When AuRhF4 in Cmmm is calculated with r2SCAN+D3(BJ), the heat of formation is -1.22 eV/atom.

When Hf2BSe in R3m is calculated with TM, the theoretical bandgap is 0.00 eV.